Relaxed structures from a DFT study of Co on Mo's site beside a vacancy of Se in free-standing monolayer 2H-MoSe2

They can include metastable forms and reference structures, such as a clean host or a free molecule. Learned potentials proposed many of the starting structures, and made any amorphous part.

A slab (CoMo35Se71, charge -2, net moment 3 μB), relaxed in r2SCAN+rVV10:
107
Lattice="19.822 0 0 -9.911 17.1663 0 0 0 19" pbc="T T F"
Se 3.347 1.906 7.801
Se 6.629 1.908 7.847
Se 9.925 1.905 7.845
Se 13.232 1.898 7.848
Se 1.665 4.786 7.815
Se 8.27 4.769 7.846
Se 11.578 4.763 7.849
Se -1.654 4.859 7.765
Se 6.611 7.633 7.846
Se 9.918 7.629 7.849
Se 13.221 7.63 7.846
Se -3.311 7.673 7.834
Se 3.304 7.654 7.831
Se -4.955 10.503 7.842
Se -1.654 10.502 7.839
Se 1.637 10.495 7.838
Se 4.937 10.48 7.841
Se 8.254 10.488 7.848
Se 11.567 10.492 7.847
Se -6.596 13.348 7.828
Se 3.273 13.33 7.842
Se 6.561 13.31 7.828
Se -3.303 13.354 7.845
Se -0.012 13.35 7.841
Se -4.935 16.206 7.831
Se -1.648 16.21 7.839
Se 1.635 16.204 7.844
Se 4.887 16.159 7.804
Se 16.57 1.858 7.858
Se 4.957 4.787 7.86
Se 14.891 4.768 7.861
Se 0.005 7.638 7.86
Se 9.908 13.346 7.855
Se -8.273 16.246 7.907
Se 8.219 16.173 7.893
Mo 3.399 0.052 9.498
Se -0.014 1.517 9.497
Mo 14.882 2.842 9.501
Mo 4.979 2.861 9.5
Mo 8.278 2.861 9.501
Mo 11.577 2.851 9.502
Mo 1.851 2.959 9.499
Mo -1.782 3.116 9.499
Mo 0.002 5.713 9.5
Mo 6.621 5.73 9.501
Mo 9.922 5.719 9.502
Mo 13.227 5.724 9.502
Mo -3.288 5.792 9.501
Mo 3.294 5.778 9.5
Mo -4.956 8.603 9.501
Mo -1.661 8.607 9.501
Mo 1.662 8.603 9.501
Mo 4.949 8.584 9.501
Mo 8.261 8.583 9.501
Mo 11.571 8.583 9.501
Mo -3.301 11.449 9.501
Mo -0.009 11.448 9.501
Mo 3.282 11.432 9.501
Mo 6.58 11.424 9.501
Mo 9.91 11.435 9.501
Mo -6.598 11.451 9.501
Mo 8.181 14.235 9.5
Mo -8.209 14.283 9.499
Mo -4.956 14.302 9.5
Mo -1.651 14.308 9.501
Mo 1.632 14.295 9.501
Mo 4.915 14.274 9.501
Co 9.867 16.429 9.498
Mo 3.287 17.143 9.501
Mo 6.47 17.066 9.5
Mo -3.288 17.155 9.5
Mo -0.005 17.161 9.501
Se 16.572 1.858 11.143
Se 4.956 4.786 11.141
Se 14.892 4.767 11.142
Se 0.005 7.637 11.141
Se 9.909 13.347 11.144
Se -8.272 16.247 11.089
Se 8.22 16.174 11.106
Se 3.345 1.906 11.197
Se 6.628 1.908 11.154
Se 9.924 1.904 11.158
Se 13.233 1.897 11.155
Se 1.665 4.785 11.184
Se 8.269 4.769 11.157
Se 11.578 4.763 11.155
Se -1.653 4.858 11.235
Se 6.61 7.633 11.157
Se 9.918 7.629 11.155
Se 13.221 7.631 11.158
Se -3.31 7.673 11.168
Se 3.303 7.653 11.17
Se -4.955 10.504 11.16
Se -1.654 10.502 11.163
Se 1.637 10.494 11.164
Se 4.938 10.48 11.161
Se 8.254 10.489 11.154
Se 11.567 10.493 11.154
Se -6.596 13.349 11.172
Se 3.273 13.33 11.16
Se 6.562 13.311 11.173
Se -3.304 13.355 11.156
Se -0.012 13.35 11.161
Se -4.936 16.206 11.168
Se -1.649 16.21 11.162
Se 1.635 16.204 11.159
Se 4.888 16.159 11.198

A slab (CoMo35Se71, charge -2, net moment 3 μB), relaxed in r2SCAN+rVV10:
107
Lattice="19.822 0 0 -9.911 17.1663 0 0 0 19" pbc="T T F"
Se 3.378 1.932 7.808
Se 16.489 1.902 7.822
Se -1.647 4.821 7.821
Se 1.655 4.812 7.827
Se 6.552 13.297 7.843
Se 8.176 16.13 7.781
Se -8.258 16.206 7.845
Se -4.918 16.2 7.843
Se 6.637 1.91 7.892
Se 9.919 1.907 7.905
Se 13.206 1.907 7.889
Se 4.959 4.787 7.905
Se 8.267 4.769 7.909
Se 11.569 4.767 7.91
Se 14.876 4.773 7.907
Se -0.001 7.636 7.905
Se 6.608 7.629 7.905
Se 9.915 7.626 7.912
Se 13.219 7.629 7.908
Se -3.306 7.652 7.891
Se 3.302 7.652 7.883
Se -4.952 10.492 7.9
Se -1.652 10.495 7.895
Se 1.639 10.492 7.893
Se 4.937 10.476 7.893
Se 8.252 10.478 7.891
Se 11.569 10.485 7.897
Se -6.587 13.336 7.854
Se -3.294 13.346 7.889
Se -0.006 13.348 7.893
Se 3.275 13.335 7.881
Se 9.909 13.333 7.862
Se -1.637 16.209 7.888
Se 1.641 16.207 7.889
Se 4.913 16.187 7.858
Se 0.018 1.634 8.456
Co 9.803 16.587 9.336
Mo 3.382 0.057 9.475
Mo 14.87 2.836 9.537
Mo 1.825 2.941 9.477
Mo 4.974 2.853 9.537
Mo 18.041 2.966 9.482
Mo 0.001 5.707 9.536
Mo -3.281 5.752 9.542
Mo 3.285 5.762 9.537
Mo 3.289 11.441 9.55
Mo 6.588 11.433 9.542
Mo 9.906 11.442 9.534
Mo -6.602 11.458 9.547
Mo -8.223 14.3 9.491
Mo -4.959 14.304 9.526
Mo -1.649 14.307 9.548
Mo 1.643 14.301 9.548
Mo 4.936 14.279 9.522
Mo 8.185 14.261 9.48
Mo -3.29 17.153 9.536
Mo 3.295 17.157 9.539
Mo 6.569 17.158 9.481
Mo 8.272 2.858 9.56
Mo 11.571 2.854 9.561
Mo 6.614 5.727 9.559
Mo 9.917 5.719 9.567
Mo 13.221 5.721 9.562
Mo -4.953 8.591 9.56
Mo -1.658 8.597 9.554
Mo 1.657 8.596 9.552
Mo 4.946 8.584 9.557
Mo 8.257 8.585 9.559
Mo 11.569 8.586 9.561
Mo -3.3 11.447 9.553
Mo -0.005 11.446 9.555
Mo 0.003 17.159 9.555
Se -8.38 16.359 10.991
Se 9.903 13.388 11.143
Se 8.3 16.242 11.051
Se 3.296 1.882 11.206
Se 6.61 1.896 11.201
Se 9.918 1.899 11.216
Se 13.232 1.894 11.206
Se 16.567 1.857 11.189
Se 1.651 4.746 11.199
Se -1.635 4.755 11.214
Se 4.939 4.77 11.187
Se 8.259 4.765 11.219
Se 11.574 4.763 11.219
Se 14.894 4.755 11.19
Se -3.299 7.637 11.215
Se 0.001 7.619 11.191
Se 3.295 7.636 11.216
Se 6.604 7.632 11.215
Se 9.913 7.634 11.216
Se 13.221 7.63 11.218
Se -4.958 10.505 11.21
Se -1.654 10.496 11.215
Se 1.644 10.493 11.213
Se 4.945 10.491 11.208
Se 8.257 10.504 11.201
Se 11.56 10.51 11.201
Se 3.297 13.349 11.2
Se 6.591 13.347 11.19
Se -6.621 13.387 11.193
Se -3.314 13.363 11.197
Se -0.005 13.354 11.209
Se -4.973 16.217 11.177
Se -1.655 16.21 11.207
Se 1.657 16.206 11.207
Se 4.966 16.196 11.168

A slab (CoMo35Se71, charge -2, net moment 3 μB), relaxed in HSE06:
107
Lattice="19.6876 0 0 -9.8438 17.05 0 0 0 19" pbc="T T F"
Se 3.328 1.89 7.814
Se -1.645 4.84 7.768
Se 1.66 4.769 7.817
Se -3.289 7.626 7.842
Se 3.286 7.608 7.838
Se -1.641 10.432 7.848
Se 1.627 10.425 7.847
Se 6.513 13.213 7.84
Se -6.543 13.25 7.839
Se 4.845 16.042 7.811
Se -4.89 16.09 7.838
Se 16.452 1.842 7.871
Se 6.588 1.892 7.857
Se 9.858 1.89 7.857
Se 13.14 1.882 7.858
Se 8.216 4.735 7.857
Se 11.499 4.729 7.86
Se 14.789 4.735 7.871
Se 4.927 4.753 7.87
Se 0.006 7.592 7.868
Se 6.569 7.579 7.856
Se 9.852 7.575 7.861
Se 13.131 7.577 7.857
Se -4.919 10.43 7.853
Se 4.906 10.408 7.852
Se 8.2 10.413 7.861
Se 11.49 10.417 7.861
Se 3.25 13.237 7.853
Se -3.277 13.261 7.857
Se -0.01 13.258 7.852
Se 9.844 13.25 7.87
Se -8.202 16.122 7.911
Se -1.632 16.097 7.851
Se 1.623 16.092 7.856
Se 8.154 16.053 7.902
Mo 3.387 0.032 9.501
Se -0.014 1.518 9.497
Mo 4.951 2.838 9.502
Mo 8.223 2.841 9.505
Mo 11.498 2.83 9.506
Mo 14.775 2.822 9.504
Mo 1.838 2.957 9.496
Mo -1.776 3.112 9.5
Mo 0.003 5.682 9.499
Mo 3.275 5.745 9.499
Mo 6.579 5.69 9.504
Mo 9.856 5.678 9.507
Mo 13.137 5.684 9.506
Mo -3.267 5.759 9.502
Mo -4.923 8.545 9.505
Mo 1.654 8.547 9.502
Mo 4.919 8.526 9.504
Mo 8.207 8.521 9.507
Mo 11.494 8.522 9.507
Mo -1.649 8.551 9.502
Mo 6.535 11.342 9.507
Mo -6.549 11.369 9.506
Mo -3.276 11.37 9.505
Mo -0.007 11.37 9.505
Mo 3.26 11.352 9.505
Mo 9.845 11.352 9.507
Mo 8.124 14.126 9.505
Mo -8.146 14.17 9.505
Mo -4.916 14.2 9.505
Mo -1.638 14.208 9.506
Mo 1.622 14.196 9.506
Mo 4.878 14.171 9.506
Co 9.807 16.311 9.502
Mo 6.414 16.94 9.503
Mo -3.258 17.037 9.504
Mo -0.004 17.043 9.506
Mo 3.261 17.024 9.506
Se 16.456 1.842 11.134
Se 14.793 4.735 11.136
Se 4.923 4.752 11.133
Se 0.007 7.589 11.134
Se 9.844 13.253 11.141
Se -8.203 16.125 11.092
Se 8.157 16.055 11.104
Se 3.324 1.892 11.185
Se 6.585 1.893 11.151
Se 9.857 1.89 11.155
Se 13.142 1.883 11.152
Se 8.214 4.735 11.154
Se 11.5 4.729 11.152
Se -1.644 4.841 11.232
Se 1.66 4.768 11.179
Se -3.287 7.624 11.164
Se 3.284 7.605 11.165
Se 6.567 7.578 11.154
Se 9.852 7.574 11.153
Se 13.133 7.577 11.155
Se -4.918 10.43 11.158
Se -1.641 10.429 11.16
Se 1.627 10.422 11.161
Se 4.904 10.406 11.158
Se 8.199 10.414 11.153
Se 11.491 10.418 11.153
Se 3.25 13.236 11.159
Se 6.514 13.215 11.172
Se -6.544 13.252 11.171
Se -3.277 13.261 11.154
Se -0.01 13.257 11.159
Se 4.847 16.044 11.199
Se -4.892 16.092 11.168
Se -1.634 16.098 11.161
Se 1.623 16.092 11.157

A slab (CoMo35Se71, charge -2, net moment 3 μB), relaxed in HSE06:
107
Lattice="19.6876 0 0 -9.8438 17.05 0 0 0 19" pbc="T T F"
Se 3.35 1.903 7.804
Se 16.37 1.881 7.813
Se -1.649 4.824 7.802
Se 1.657 4.838 7.793
Se 8.138 16 7.799
Se -4.883 16.076 7.847
Se 6.588 1.891 7.89
Se 9.851 1.89 7.906
Se 13.117 1.888 7.89
Se 8.211 4.732 7.909
Se 11.489 4.731 7.91
Se 14.771 4.74 7.902
Se 4.929 4.751 7.897
Se -3.287 7.612 7.887
Se -0.002 7.608 7.894
Se 3.287 7.618 7.88
Se 6.564 7.576 7.906
Se 9.848 7.57 7.916
Se 13.129 7.575 7.91
Se -4.918 10.419 7.906
Se -1.641 10.432 7.898
Se 1.631 10.431 7.895
Se 4.906 10.409 7.9
Se 8.196 10.4 7.903
Se 11.492 10.405 7.907
Se -6.539 13.233 7.864
Se 3.256 13.246 7.891
Se 6.51 13.201 7.856
Se 9.84 13.224 7.885
Se -3.271 13.253 7.897
Se -0.004 13.26 7.899
Se -8.208 16.07 7.858
Se -1.627 16.097 7.894
Se 1.631 16.095 7.895
Se 4.885 16.07 7.862
Se 0.025 1.751 8.285
Mo 1.783 2.972 9.419
Mo 17.947 2.953 9.422
Co 9.732 16.522 9.384
Mo 3.357 0.02 9.473
Mo 4.934 2.832 9.521
Mo 14.774 2.818 9.524
Mo -3.263 5.723 9.525
Mo 0.004 5.692 9.511
Mo 3.27 5.736 9.519
Mo -1.647 8.545 9.545
Mo 1.646 8.545 9.543
Mo 6.54 11.349 9.547
Mo 9.841 11.346 9.543
Mo 8.13 14.125 9.499
Mo -8.165 14.159 9.505
Mo -4.921 14.199 9.53
Mo -1.638 14.208 9.548
Mo 1.633 14.204 9.548
Mo 4.906 14.179 9.528
Mo -3.271 17.036 9.533
Mo 3.275 17.037 9.535
Mo 6.52 17.035 9.478
Mo 8.212 2.835 9.553
Mo 11.492 2.832 9.554
Mo 6.568 5.684 9.55
Mo 9.849 5.674 9.562
Mo 13.131 5.679 9.553
Mo -4.919 8.53 9.556
Mo 4.917 8.527 9.552
Mo 8.2 8.517 9.558
Mo 11.492 8.517 9.56
Mo -6.552 11.368 9.551
Mo -3.276 11.367 9.553
Mo -0.004 11.372 9.553
Mo 3.267 11.363 9.55
Mo 0.003 17.042 9.551
Se -8.3 16.204 11.023
Se 8.233 16.101 11.078
Se 3.239 1.88 11.157
Se 6.553 1.885 11.185
Se 9.85 1.886 11.203
Se 13.15 1.881 11.189
Se 16.477 1.865 11.151
Se -1.623 4.726 11.167
Se 1.641 4.737 11.166
Se 4.899 4.733 11.165
Se 8.2 4.728 11.204
Se 11.498 4.726 11.206
Se 14.799 4.721 11.169
Se -3.273 7.585 11.2
Se 0.001 7.573 11.173
Se 3.274 7.588 11.199
Se 6.557 7.571 11.204
Se 9.846 7.572 11.207
Se 13.135 7.57 11.207
Se -4.919 10.425 11.204
Se -1.64 10.424 11.205
Se 1.632 10.422 11.204
Se 4.909 10.414 11.203
Se 8.198 10.417 11.198
Se 11.487 10.422 11.199
Se 6.537 13.242 11.197
Se -6.564 13.276 11.197
Se -3.287 13.268 11.192
Se -0.004 13.264 11.202
Se 3.274 13.258 11.195
Se 9.836 13.269 11.15
Se -4.936 16.102 11.173
Se -1.645 16.102 11.197
Se 1.646 16.099 11.197
Se 4.935 16.09 11.166

A slab (CoMo35Se71, charge -2, net moment 1 μB), relaxed in HSE06:
107
Lattice="19.6876 0 0 -9.8438 17.05 0 0 0 19" pbc="T T F"
Se 3.339 1.882 7.806
Se 16.352 1.879 7.806
Se -1.66 4.756 7.813
Se 1.662 4.752 7.815
Se -3.283 7.605 7.836
Se 3.284 7.604 7.836
Se 13.125 7.587 7.85
Se -4.91 10.42 7.848
Se -1.633 10.416 7.845
Se 1.634 10.415 7.845
Se 4.912 10.419 7.848
Se -6.527 13.243 7.829
Se 3.265 13.249 7.85
Se 6.527 13.241 7.829
Se 0 13.251 7.848
Se -4.875 16.082 7.835
Se -1.625 16.092 7.845
Se 1.625 16.091 7.844
Se 4.874 16.08 7.833
Se 6.587 1.889 7.852
Se 9.845 1.891 7.851
Se 13.103 1.889 7.851
Se 8.207 4.74 7.851
Se 11.483 4.74 7.851
Se 4.923 4.752 7.87
Se 14.768 4.751 7.87
Se 0.001 7.556 7.873
Se 6.565 7.587 7.85
Se 9.845 7.587 7.854
Se 8.201 10.43 7.852
Se 11.489 10.43 7.852
Se -3.264 13.251 7.85
Se 9.845 13.279 7.871
Se -8.178 16.116 7.909
Se 8.177 16.112 7.906
Mo 3.407 0.03 9.5
Mo 16.28 0.023 9.499
Se 0 1.494 9.5
Mo 4.953 2.832 9.5
Mo 8.215 2.843 9.5
Mo 11.475 2.843 9.5
Mo 14.737 2.831 9.499
Mo 1.861 2.942 9.5
Mo 17.827 2.95 9.5
Mo 0.001 5.635 9.5
Mo -3.27 5.744 9.499
Mo 3.272 5.742 9.5
Mo 6.575 5.697 9.5
Mo 9.845 5.688 9.5
Mo 13.116 5.697 9.499
Mo -4.917 8.533 9.499
Mo -1.65 8.533 9.499
Mo 1.652 8.532 9.5
Mo 4.918 8.532 9.499
Mo 8.201 8.536 9.499
Mo 11.488 8.536 9.499
Mo -6.542 11.366 9.499
Mo -3.266 11.36 9.499
Mo 0 11.361 9.5
Mo 3.267 11.359 9.499
Mo 6.543 11.365 9.499
Mo 9.845 11.37 9.498
Mo -8.118 14.173 9.499
Mo -4.902 14.189 9.499
Mo -1.628 14.202 9.5
Mo 1.629 14.201 9.5
Mo 4.902 14.188 9.499
Mo 8.119 14.171 9.499
Co 9.842 16.309 9.5
Mo -3.248 17.033 9.5
Mo 0 17.04 9.5
Mo 3.248 17.032 9.499
Se 6.587 1.889 11.148
Se 9.845 1.891 11.149
Se 13.103 1.889 11.148
Se 8.207 4.741 11.149
Se 11.483 4.741 11.148
Se 4.923 4.752 11.13
Se 14.768 4.751 11.129
Se 0.001 7.556 11.126
Se 6.565 7.587 11.148
Se 9.845 7.588 11.144
Se 13.125 7.587 11.148
Se -4.911 10.42 11.15
Se 4.912 10.419 11.15
Se 8.201 10.43 11.145
Se 11.489 10.431 11.145
Se 3.265 13.249 11.149
Se -3.265 13.251 11.149
Se 9.845 13.279 11.126
Se -8.178 16.115 11.09
Se 8.176 16.111 11.091
Se 3.338 1.881 11.194
Se 16.352 1.879 11.192
Se -1.66 4.756 11.186
Se 1.662 4.752 11.184
Se -3.283 7.605 11.163
Se 3.284 7.604 11.163
Se -1.633 10.416 11.154
Se 1.634 10.415 11.154
Se -6.527 13.243 11.169
Se 6.527 13.241 11.168
Se 0 13.251 11.152
Se -4.875 16.082 11.165
Se -1.625 16.092 11.155
Se 1.626 16.091 11.155
Se 4.874 16.08 11.165

A slab (CoMo35Se71, net moment 1 μB), relaxed in HSE06:
107
Lattice="19.6876 0 0 -9.8438 17.05 0 0 0 19" pbc="T T F"
Se 3.332 1.928 7.823
Se 16.393 1.901 7.826
Se -1.651 4.749 7.843
Se 1.667 4.75 7.845
Se 8.117 16.008 7.785
Se -8.188 16.081 7.84
Se -4.888 16.094 7.846
Se 6.585 1.908 7.884
Se 9.852 1.901 7.899
Se 13.122 1.901 7.883
Se 8.215 4.746 7.908
Se 11.491 4.744 7.908
Se 14.767 4.745 7.9
Se 4.94 4.757 7.899
Se -3.283 7.579 7.905
Se 0.001 7.573 7.902
Se 3.285 7.579 7.901
Se 6.569 7.582 7.91
Se 9.85 7.58 7.917
Se 13.128 7.581 7.912
Se -4.921 10.413 7.91
Se -1.643 10.413 7.902
Se 1.633 10.41 7.901
Se 4.909 10.399 7.905
Se 8.202 10.41 7.902
Se 11.489 10.416 7.905
Se -6.538 13.241 7.864
Se 3.257 13.241 7.888
Se 6.506 13.204 7.853
Se -3.275 13.253 7.894
Se -0.006 13.252 7.896
Se 9.842 13.251 7.879
Se -1.628 16.101 7.885
Se 1.63 16.098 7.886
Se 4.882 16.08 7.853
Se 0.023 1.715 8.112
Co 9.731 16.603 9.347
Mo -1.643 2.883 9.447
Mo 6.571 0.001 9.525
Mo 9.846 0 9.542
Mo 16.373 0.007 9.466
Mo 3.342 0.061 9.466
Mo 8.212 2.846 9.549
Mo 11.495 2.842 9.549
Mo 14.776 2.837 9.524
Mo 1.69 2.883 9.452
Mo 4.935 2.853 9.527
Mo 0.007 5.649 9.528
Mo -3.261 5.677 9.548
Mo 3.274 5.684 9.547
Mo 6.552 11.355 9.547
Mo 9.842 11.368 9.542
Mo -8.156 14.216 9.498
Mo -4.927 14.213 9.526
Mo -1.641 14.211 9.542
Mo 1.633 14.205 9.542
Mo 4.907 14.189 9.522
Mo 8.119 14.172 9.49
Mo 3.277 17.047 9.525
Mo 6.573 5.692 9.558
Mo 9.852 5.685 9.563
Mo 13.132 5.687 9.559
Mo -4.919 8.521 9.562
Mo -1.642 8.519 9.553
Mo 1.643 8.518 9.552
Mo 4.92 8.515 9.561
Mo 8.205 8.529 9.563
Mo 11.492 8.53 9.564
Mo -6.563 11.378 9.552
Mo -3.279 11.365 9.553
Mo -0.004 11.36 9.552
Mo 3.27 11.357 9.551
Se -8.296 16.244 11.007
Se 16.481 1.895 11.138
Se 9.836 13.308 11.141
Se 8.231 16.136 11.054
Se 3.242 1.919 11.156
Se 6.562 1.892 11.184
Se 9.852 1.892 11.197
Se 13.147 1.887 11.184
Se -1.601 4.684 11.183
Se 1.621 4.69 11.183
Se 4.922 4.734 11.191
Se 8.209 4.734 11.208
Se 11.496 4.731 11.208
Se 14.784 4.719 11.189
Se 0.002 7.547 11.186
Se -3.272 7.563 11.206
Se 3.274 7.564 11.207
Se 6.565 7.579 11.214
Se 9.849 7.581 11.213
Se 13.131 7.577 11.215
Se -4.923 10.426 11.205
Se -1.642 10.414 11.205
Se 1.634 10.411 11.204
Se 4.913 10.413 11.203
Se 8.206 10.432 11.203
Se 11.481 10.437 11.204
Se -6.566 13.293 11.192
Se -3.289 13.273 11.189
Se -0.005 13.262 11.195
Se 3.274 13.261 11.19
Se 6.537 13.256 11.191
Se -4.938 16.124 11.162
Se -1.644 16.108 11.189
Se 1.646 16.104 11.188
Se 4.934 16.105 11.156

A slab (CoMo35Se71, net moment 1 μB), relaxed in HSE06:
107
Lattice="19.6876 0 0 -9.8438 17.05 0 0 0 19" pbc="T T F"
Se 3.294 1.905 7.827
Se 16.355 1.932 7.824
Se -1.667 4.753 7.847
Se 1.65 4.751 7.845
Se -8.116 16.013 7.784
Se 4.886 16.098 7.845
Se 8.191 16.09 7.842
Se 6.565 1.905 7.883
Se 9.835 1.905 7.899
Se 13.101 1.912 7.884
Se 4.92 4.749 7.901
Se 8.196 4.748 7.909
Se 11.472 4.75 7.909
Se 14.747 4.761 7.899
Se -3.285 7.582 7.902
Se -0.001 7.576 7.903
Se 3.283 7.582 7.906
Se 6.559 7.585 7.913
Se 9.837 7.585 7.917
Se 13.118 7.586 7.911
Se -4.91 10.402 7.906
Se -1.633 10.413 7.902
Se 1.642 10.416 7.903
Se 4.921 10.417 7.911
Se 8.198 10.42 7.906
Se 11.486 10.414 7.902
Se -6.506 13.208 7.853
Se -3.257 13.244 7.888
Se 6.538 13.247 7.865
Se 0.005 13.255 7.897
Se 3.274 13.256 7.895
Se 9.845 13.255 7.879
Se -4.882 16.084 7.854
Se -1.631 16.101 7.887
Se 1.627 16.105 7.886
Se -0.023 1.721 8.104
Co 9.963 16.618 9.346
Mo 1.641 2.884 9.448
Mo 3.314 0.01 9.467
Mo 6.566 0.001 9.526
Mo 9.84 0.004 9.543
Mo 13.116 0.005 9.525
Mo 16.343 0.063 9.466
Mo 4.911 2.84 9.525
Mo 8.192 2.846 9.55
Mo 11.474 2.85 9.55
Mo 14.75 2.857 9.527
Mo 17.998 2.884 9.453
Mo -3.275 5.686 9.548
Mo -0.008 5.652 9.53
Mo 3.261 5.679 9.549
Mo -6.551 11.359 9.548
Mo 9.845 11.372 9.542
Mo -8.12 14.178 9.489
Mo -4.907 14.193 9.523
Mo -1.634 14.209 9.542
Mo 1.64 14.215 9.543
Mo 4.925 14.217 9.527
Mo 8.157 14.223 9.498
Mo 6.555 5.691 9.56
Mo 9.835 5.689 9.564
Mo 13.114 5.696 9.559
Mo -1.643 8.521 9.553
Mo 1.642 8.522 9.554
Mo 4.919 8.525 9.564
Mo 8.196 8.534 9.565
Mo 11.482 8.533 9.563
Mo 14.767 8.518 9.561
Mo -3.27 11.361 9.551
Mo 0.004 11.363 9.553
Mo 3.279 11.369 9.554
Mo 6.563 11.383 9.552
Se 8.299 16.255 11.004
Se 3.207 1.898 11.139
Se 9.851 13.313 11.141
Se -8.232 16.14 11.055
Se 6.54 1.891 11.185
Se 9.835 1.896 11.198
Se 13.124 1.895 11.184
Se 16.443 1.923 11.156
Se -1.622 4.692 11.183
Se 1.6 4.686 11.184
Se 4.904 4.723 11.19
Se 8.191 4.735 11.209
Se 11.478 4.738 11.209
Se 14.764 4.737 11.192
Se -3.275 7.567 11.208
Se -0.002 7.55 11.187
Se 3.272 7.566 11.207
Se 6.556 7.581 11.216
Se 9.838 7.586 11.214
Se 13.122 7.583 11.215
Se -4.913 10.417 11.204
Se -1.634 10.414 11.205
Se 1.641 10.417 11.206
Se 4.923 10.431 11.205
Se 8.206 10.442 11.205
Se 11.482 10.436 11.203
Se -6.538 13.26 11.191
Se -3.274 13.264 11.191
Se 0.005 13.265 11.196
Se 3.288 13.277 11.189
Se 6.567 13.299 11.192
Se -4.934 16.109 11.157
Se -1.646 16.107 11.189
Se 1.644 16.112 11.189
Se 4.935 16.128 11.163

A slab (CoMo35Se71, charge -2, net moment 1 μB), relaxed in HSE06:
107
Lattice="19.6876 0 0 -9.8438 17.05 0 0 0 19" pbc="T T F"
Se 3.309 1.908 7.83
Se 16.353 1.918 7.821
Se -1.642 4.79 7.811
Se -6.518 13.229 7.849
Se 6.521 13.227 7.849
Se -8.107 16.055 7.789
Se -4.848 16.075 7.827
Se 4.86 16.079 7.837
Se 8.14 16.07 7.812
Se 6.576 1.901 7.883
Se 9.842 1.897 7.898
Se 13.103 1.897 7.888
Se 1.649 4.732 7.87
Se 8.203 4.745 7.907
Se 11.482 4.743 7.905
Se 4.922 4.752 7.906
Se 14.764 4.754 7.9
Se -3.282 7.604 7.884
Se 0.005 7.573 7.909
Se 3.279 7.576 7.906
Se 6.56 7.583 7.91
Se 9.843 7.584 7.91
Se 13.125 7.586 7.902
Se -4.91 10.416 7.892
Se -1.631 10.416 7.893
Se 1.637 10.408 7.9
Se 4.91 10.405 7.903
Se 8.197 10.42 7.896
Se 11.491 10.421 7.892
Se -3.256 13.244 7.882
Se 0.002 13.248 7.891
Se 3.26 13.241 7.887
Se 9.845 13.26 7.86
Se -1.618 16.094 7.881
Se 1.623 16.093 7.883
Se -0.023 1.613 8.298
Co 9.868 16.464 9.304
Mo 3.395 0.014 9.454
Mo 16.307 0.023 9.464
Mo 4.929 2.841 9.525
Mo 8.203 2.842 9.546
Mo 11.478 2.842 9.547
Mo 14.752 2.84 9.524
Mo 1.685 2.865 9.474
Mo 17.926 2.952 9.47
Mo -3.264 5.721 9.527
Mo -0.008 5.657 9.535
Mo 13.123 5.695 9.548
Mo -4.917 8.534 9.547
Mo -1.644 8.532 9.545
Mo -6.546 11.37 9.535
Mo -3.269 11.363 9.542
Mo 0.001 11.361 9.549
Mo 3.27 11.358 9.548
Mo 6.548 11.368 9.539
Mo 9.846 11.378 9.526
Mo -8.139 14.198 9.473
Mo -4.9 14.2 9.513
Mo -1.63 14.203 9.537
Mo 1.631 14.202 9.539
Mo 4.906 14.195 9.516
Mo 8.143 14.193 9.477
Mo -3.258 17.037 9.521
Mo 0 17.044 9.541
Mo 3.258 17.034 9.526
Mo 3.264 5.688 9.556
Mo 6.563 5.691 9.557
Mo 9.844 5.688 9.556
Mo 1.644 8.524 9.556
Mo 4.916 8.52 9.56
Mo 8.2 8.534 9.555
Mo 11.488 8.536 9.55
Se -8.239 16.2 10.996
Se 8.274 16.21 10.985
Se 3.247 1.887 11.149
Se 9.847 13.319 11.126
Se 6.557 1.883 11.179
Se 9.842 1.89 11.194
Se 13.129 1.885 11.18
Se 16.429 1.866 11.168
Se -1.642 4.728 11.2
Se 1.607 4.688 11.19
Se 4.913 4.726 11.187
Se 8.202 4.734 11.202
Se 11.49 4.736 11.199
Se 14.783 4.738 11.172
Se -3.278 7.585 11.198
Se -0.005 7.557 11.183
Se 3.274 7.57 11.211
Se 6.563 7.583 11.208
Se 9.846 7.589 11.201
Se 13.129 7.586 11.198
Se -4.917 10.429 11.193
Se -1.638 10.418 11.199
Se 1.637 10.416 11.205
Se 4.918 10.424 11.199
Se 8.208 10.446 11.187
Se 11.484 10.446 11.185
Se -6.555 13.282 11.17
Se -3.278 13.262 11.181
Se 0 13.258 11.194
Se 3.28 13.263 11.183
Se 6.559 13.282 11.176
Se -4.907 16.098 11.164
Se -1.638 16.098 11.187
Se 1.638 16.097 11.189
Se 4.916 16.097 11.164
